Simulation summary

Task: estimate the Boltzmann equation in r2SCAN, with Be's mass set to 65.4 result for tetragonal BeZn3S4 (I-42m) (temperature: 300, grain: 20, mass of: Be, mass: 65.4).
Answer: mean lattice thermal conductivity at 300 K by the Boltzmann equation in r2SCAN, with one element's mass changed 27.20 W/(m K), lattice thermal conductivity in its best direction at 300 K by the Boltzmann equation in r2SCAN, with one element's mass changed 27.75 W/(m K), lattice thermal conductivity in its worst direction at 300 K by the Boltzmann equation in r2SCAN, with one element's mass changed 26.92 W/(m K), ratio of the best direction's lattice thermal conductivity to the worst's at 300 K by the Boltzmann equation in r2SCAN, with one element's mass changed 1.03, mean lattice thermal conductivity with one isotope of each element at 300 K by the Boltzmann equation in r2SCAN, with one element's mass changed 28.76 W/(m K) and mean width of the phonons, as a share of their frequency, at 300 K by the Boltzmann equation in r2SCAN, with one element's mass changed 1.59 %

Task: estimate the Boltzmann equation in r2SCAN, with Ga's mass set to 27 result for hexagonal SrGaBO3F2 (P-62c) (temperature: 300, mass of: Ga, mass: 27.0).
Answer: mean lattice thermal conductivity at 300 K by the Boltzmann equation in r2SCAN, with one element's mass changed 1.52 W/(m K), lattice thermal conductivity in its best direction at 300 K by the Boltzmann equation in r2SCAN, with one element's mass changed 1.54 W/(m K), lattice thermal conductivity in its worst direction at 300 K by the Boltzmann equation in r2SCAN, with one element's mass changed 1.49 W/(m K), ratio of the best direction's lattice thermal conductivity to the worst's at 300 K by the Boltzmann equation in r2SCAN, with one element's mass changed 1.03, mean lattice thermal conductivity with one isotope of each element at 300 K by the Boltzmann equation in r2SCAN, with one element's mass changed 1.56 W/(m K) and mean width of the phonons, as a share of their frequency, at 300 K by the Boltzmann equation in r2SCAN, with one element's mass changed 6.80 %

Q: What does Boltzmann equation in r2SCAN, with Mg's mass set to 112.4 give for chalcopyrite SnMgAs2 (temperature: 300, mass of: Mg, mass: 112.4)?
A: The mean lattice thermal conductivity at 300 K by the Boltzmann equation in r2SCAN, with one element's mass changed is 12.35 W/(m K), the lattice thermal conductivity in its best direction at 300 K by the Boltzmann equation in r2SCAN, with one element's mass changed is 12.99 W/(m K), the lattice thermal conductivity in its worst direction at 300 K by the Boltzmann equation in r2SCAN, with one element's mass changed is 12.03 W/(m K), the ratio of the best direction's lattice thermal conductivity to the worst's at 300 K by the Boltzmann equation in r2SCAN, with one element's mass changed is 1.08, the mean lattice thermal conductivity with one isotope of each element at 300 K by the Boltzmann equation in r2SCAN, with one element's mass changed is 12.71 W/(m K) and the mean width of the phonons, as a share of their frequency, at 300 K by the Boltzmann equation in r2SCAN, with one element's mass changed is 0.97 %.

Task: estimate the Boltzmann equation in r2SCAN, with Mg's mass set to 137.3 result for orthorhombic Zr2MgO5 (Cmcm) (temperature: 300, mass of: Mg, mass: 137.3).
Answer: mean lattice thermal conductivity at 300 K by the Boltzmann equation in r2SCAN, with one element's mass changed 6.47 W/(m K), lattice thermal conductivity in its best direction at 300 K by the Boltzmann equation in r2SCAN, with one element's mass changed 7.22 W/(m K), lattice thermal conductivity in its worst direction at 300 K by the Boltzmann equation in r2SCAN, with one element's mass changed 5.88 W/(m K), ratio of the best direction's lattice thermal conductivity to the worst's at 300 K by the Boltzmann equation in r2SCAN, with one element's mass changed 1.23, mean lattice thermal conductivity with one isotope of each element at 300 K by the Boltzmann equation in r2SCAN, with one element's mass changed 6.54 W/(m K) and mean width of the phonons, as a share of their frequency, at 300 K by the Boltzmann equation in r2SCAN, with one element's mass changed 2.64 %

Q: What does Boltzmann equation in r2SCAN, with Mn's mass set to 192.2 give for orthorhombic MnAc2O5 (Pnma) (temperature: 300, mass of: Mn, mass: 192.2) (remark: without scattering by spins)?
A: The mean lattice thermal conductivity at 300 K by the Boltzmann equation in r2SCAN, with one element's mass changed is 1.76 W/(m K), the lattice thermal conductivity in its best direction at 300 K by the Boltzmann equation in r2SCAN, with one element's mass changed is 2.43 W/(m K), the lattice thermal conductivity in its worst direction at 300 K by the Boltzmann equation in r2SCAN, with one element's mass changed is 1.27 W/(m K), the ratio of the best direction's lattice thermal conductivity to the worst's at 300 K by the Boltzmann equation in r2SCAN, with one element's mass changed is 1.91, the mean lattice thermal conductivity with one isotope of each element at 300 K by the Boltzmann equation in r2SCAN, with one element's mass changed is 1.76 W/(m K) and the lattice thermal conductivity along a at 300 K by the Boltzmann equation in r2SCAN, with one element's mass changed is 1.58 W/(m K).

Task: estimate the Boltzmann equation in r2SCAN, with Cd's mass set to 200.6 result for CdZn2S3 (Cmc21) (temperature: 300, mass of: Cd, mass: 200.6).
Answer: mean lattice thermal conductivity at 300 K by the Boltzmann equation in r2SCAN, with one element's mass changed 8.11 W/(m K), lattice thermal conductivity in its best direction at 300 K by the Boltzmann equation in r2SCAN, with one element's mass changed 8.27 W/(m K), lattice thermal conductivity in its worst direction at 300 K by the Boltzmann equation in r2SCAN, with one element's mass changed 7.96 W/(m K), ratio of the best direction's lattice thermal conductivity to the worst's at 300 K by the Boltzmann equation in r2SCAN, with one element's mass changed 1.04, mean lattice thermal conductivity with one isotope of each element at 300 K by the Boltzmann equation in r2SCAN, with one element's mass changed 8.39 W/(m K) and mean width of the phonons, as a share of their frequency, at 300 K by the Boltzmann equation in r2SCAN, with one element's mass changed 1.10 %

Task: estimate the Boltzmann equation in r2SCAN, with Cd's mass set to 207 result for CdAl4O7 (C2/c) (temperature: 300, mass of: Cd, mass: 207.0).
Answer: mean lattice thermal conductivity at 300 K by the Boltzmann equation in r2SCAN, with one element's mass changed 7.68 W/(m K), lattice thermal conductivity in its best direction at 300 K by the Boltzmann equation in r2SCAN, with one element's mass changed 9.74 W/(m K), lattice thermal conductivity in its worst direction at 300 K by the Boltzmann equation in r2SCAN, with one element's mass changed 6.52 W/(m K), ratio of the best direction's lattice thermal conductivity to the worst's at 300 K by the Boltzmann equation in r2SCAN, with one element's mass changed 1.50, mean lattice thermal conductivity with one isotope of each element at 300 K by the Boltzmann equation in r2SCAN, with one element's mass changed 7.75 W/(m K) and mean width of the phonons, as a share of their frequency, at 300 K by the Boltzmann equation in r2SCAN, with one element's mass changed 1.22 %

Task: estimate the Boltzmann equation in r2SCAN+rVV10, with Zn's mass set to 24.3 result for orthorhombic ZnMg2S3 (Cmc21) (temperature: 300, mass of: Zn, mass: 24.3).
Answer: mean lattice thermal conductivity at 300 K by the Boltzmann equation in r2SCAN, with one element's mass changed 27.32 W/(m K), lattice thermal conductivity in its best direction at 300 K by the Boltzmann equation in r2SCAN, with one element's mass changed 28.25 W/(m K), lattice thermal conductivity in its worst direction at 300 K by the Boltzmann equation in r2SCAN, with one element's mass changed 25.58 W/(m K), ratio of the best direction's lattice thermal conductivity to the worst's at 300 K by the Boltzmann equation in r2SCAN, with one element's mass changed 1.10, mean lattice thermal conductivity with one isotope of each element at 300 K by the Boltzmann equation in r2SCAN, with one element's mass changed 28.53 W/(m K) and mean width of the phonons, as a share of their frequency, at 300 K by the Boltzmann equation in r2SCAN, with one element's mass changed 0.70 %

Task: estimate the Boltzmann equation in r2SCAN, with Si's mass set to 72.6 result for chalcopyrite zinc silicon phosphide (temperature: 300, mass of: Si, mass: 72.6).
Answer: mean lattice thermal conductivity at 300 K by the Boltzmann equation in r2SCAN, with one element's mass changed 41.79 W/(m K), lattice thermal conductivity in its best direction at 300 K by the Boltzmann equation in r2SCAN, with one element's mass changed 42.43 W/(m K), lattice thermal conductivity in its worst direction at 300 K by the Boltzmann equation in r2SCAN, with one element's mass changed 41.47 W/(m K), ratio of the best direction's lattice thermal conductivity to the worst's at 300 K by the Boltzmann equation in r2SCAN, with one element's mass changed 1.02, mean lattice thermal conductivity with one isotope of each element at 300 K by the Boltzmann equation in r2SCAN, with one element's mass changed 43.75 W/(m K) and mean width of the phonons, as a share of their frequency, at 300 K by the Boltzmann equation in r2SCAN, with one element's mass changed 0.82 %

Q: What does Boltzmann equation in r2SCAN+rVV10, with Sr's mass set to 300 give for hexagonal Sr3SbBO3 (P63/mmc) (temperature: 300, mass of: Sr, mass: 300.0)?
A: The mean lattice thermal conductivity at 300 K by the Boltzmann equation in r2SCAN, with one element's mass changed is 2.64 W/(m K), the lattice thermal conductivity in its best direction at 300 K by the Boltzmann equation in r2SCAN, with one element's mass changed is 2.78 W/(m K), the lattice thermal conductivity in its worst direction at 300 K by the Boltzmann equation in r2SCAN, with one element's mass changed is 2.37 W/(m K), the ratio of the best direction's lattice thermal conductivity to the worst's at 300 K by the Boltzmann equation in r2SCAN, with one element's mass changed is 1.17, the mean lattice thermal conductivity with one isotope of each element at 300 K by the Boltzmann equation in r2SCAN, with one element's mass changed is 2.75 W/(m K) and the mean width of the phonons, as a share of their frequency, at 300 K by the Boltzmann equation in r2SCAN, with one element's mass changed is 2.20 %.

Task: estimate the Boltzmann equation in r2SCAN+rVV10, with Si's mass set to 118.7 result for tetragonal ZnAg2SiTe4 (I-4) (temperature: 300, mass of: Si, mass: 118.7).
Answer: mean lattice thermal conductivity at 300 K by the Boltzmann equation in r2SCAN, with one element's mass changed 1.16 W/(m K), lattice thermal conductivity in its best direction at 300 K by the Boltzmann equation in r2SCAN, with one element's mass changed 1.18 W/(m K), lattice thermal conductivity in its worst direction at 300 K by the Boltzmann equation in r2SCAN, with one element's mass changed 1.11 W/(m K), ratio of the best direction's lattice thermal conductivity to the worst's at 300 K by the Boltzmann equation in r2SCAN, with one element's mass changed 1.06, mean lattice thermal conductivity with one isotope of each element at 300 K by the Boltzmann equation in r2SCAN, with one element's mass changed 1.16 W/(m K) and mean width of the phonons, as a share of their frequency, at 300 K by the Boltzmann equation in r2SCAN, with one element's mass changed 3.90 %

Task: estimate the Boltzmann equation in r2SCAN, with Ca's mass set to 87.6 result for grossite (CA2) (temperature: 300, mass of: Ca, mass: 87.6).
Answer: mean lattice thermal conductivity at 300 K by the Boltzmann equation in r2SCAN, with one element's mass changed 8.21 W/(m K), lattice thermal conductivity in its best direction at 300 K by the Boltzmann equation in r2SCAN, with one element's mass changed 10.33 W/(m K), lattice thermal conductivity in its worst direction at 300 K by the Boltzmann equation in r2SCAN, with one element's mass changed 6.97 W/(m K), ratio of the best direction's lattice thermal conductivity to the worst's at 300 K by the Boltzmann equation in r2SCAN, with one element's mass changed 1.48, mean lattice thermal conductivity with one isotope of each element at 300 K by the Boltzmann equation in r2SCAN, with one element's mass changed 8.26 W/(m K) and mean width of the phonons, as a share of their frequency, at 300 K by the Boltzmann equation in r2SCAN, with one element's mass changed 1.21 %

Task: estimate the Boltzmann equation in r2SCAN, with Li's mass set to 23 result for L-Ta3LiO8 (temperature: 300, mass of: Li, mass: 23.0).
Answer: mean lattice thermal conductivity at 300 K by the Boltzmann equation in r2SCAN, with one element's mass changed 2.83 W/(m K), lattice thermal conductivity in its best direction at 300 K by the Boltzmann equation in r2SCAN, with one element's mass changed 3.39 W/(m K), lattice thermal conductivity in its worst direction at 300 K by the Boltzmann equation in r2SCAN, with one element's mass changed 2.37 W/(m K), ratio of the best direction's lattice thermal conductivity to the worst's at 300 K by the Boltzmann equation in r2SCAN, with one element's mass changed 1.43, mean lattice thermal conductivity with one isotope of each element at 300 K by the Boltzmann equation in r2SCAN, with one element's mass changed 2.84 W/(m K) and mean width of the phonons, as a share of their frequency, at 300 K by the Boltzmann equation in r2SCAN, with one element's mass changed 2.51 %

Task: estimate the Boltzmann equation in r2SCAN+rVV10, with Cs's mass set to 23 result for Cs2Ag2ZrSe4 (C222) (temperature: 300, mass of: Cs, mass: 23.0).
Answer: mean lattice thermal conductivity at 300 K by the Boltzmann equation in r2SCAN, with one element's mass changed 0.93 W/(m K), lattice thermal conductivity in its best direction at 300 K by the Boltzmann equation in r2SCAN, with one element's mass changed 1.13 W/(m K), lattice thermal conductivity in its worst direction at 300 K by the Boltzmann equation in r2SCAN, with one element's mass changed 0.58 W/(m K), ratio of the best direction's lattice thermal conductivity to the worst's at 300 K by the Boltzmann equation in r2SCAN, with one element's mass changed 1.96, mean lattice thermal conductivity with one isotope of each element at 300 K by the Boltzmann equation in r2SCAN, with one element's mass changed 0.93 W/(m K) and mean width of the phonons, as a share of their frequency, at 300 K by the Boltzmann equation in r2SCAN, with one element's mass changed 4.18 %

Q: What does Boltzmann equation in r2SCAN, with S's mass set to 79 give for tetragonal Ga2GeS (I-42d) (temperature: 300, mass of: S, mass: 79.0)?
A: The mean lattice thermal conductivity at 300 K by the Boltzmann equation in r2SCAN, with one element's mass changed is 9.20 W/(m K), the lattice thermal conductivity in its best direction at 300 K by the Boltzmann equation in r2SCAN, with one element's mass changed is 9.32 W/(m K), the lattice thermal conductivity in its worst direction at 300 K by the Boltzmann equation in r2SCAN, with one element's mass changed is 8.95 W/(m K), the ratio of the best direction's lattice thermal conductivity to the worst's at 300 K by the Boltzmann equation in r2SCAN, with one element's mass changed is 1.04, the mean lattice thermal conductivity with one isotope of each element at 300 K by the Boltzmann equation in r2SCAN, with one element's mass changed is 9.34 W/(m K) and the mean width of the phonons, as a share of their frequency, at 300 K by the Boltzmann equation in r2SCAN, with one element's mass changed is 1.36 %.

Task: estimate the Boltzmann equation in r2SCAN+rVV10, with S's mass set to 79 result for hexagonal indium zinc sulfide (P-3m1) (temperature: 300, mass of: S, mass: 79.0).
Answer: mean lattice thermal conductivity at 300 K by the Boltzmann equation in r2SCAN, with one element's mass changed 3.47 W/(m K), lattice thermal conductivity in its best direction at 300 K by the Boltzmann equation in r2SCAN, with one element's mass changed 4.88 W/(m K), lattice thermal conductivity in its worst direction at 300 K by the Boltzmann equation in r2SCAN, with one element's mass changed 0.66 W/(m K), ratio of the best direction's lattice thermal conductivity to the worst's at 300 K by the Boltzmann equation in r2SCAN, with one element's mass changed 7.41, mean lattice thermal conductivity with one isotope of each element at 300 K by the Boltzmann equation in r2SCAN, with one element's mass changed 3.50 W/(m K) and mean width of the phonons, as a share of their frequency, at 300 K by the Boltzmann equation in r2SCAN, with one element's mass changed 4.74 %